Calculated properties

With r2SCAN+rVV10, we obtain for the reaction La-O + HBr → La-Br + H-O of one molecule with one La-O bond in amorphous La2Si2O7 (at one 2.41 Å bond picked for a low transition state, with the attacked La bonded to 7 O, and the leaving O to 1 Si and 2 La at angles of 97° and 121° to the bond, before the molecule comes) (remark: a learned potential made the glass) a net Bader charge of the lanthanum atom under attack of 2.23 e and a q_Bader(leaving O) of -1.55 e.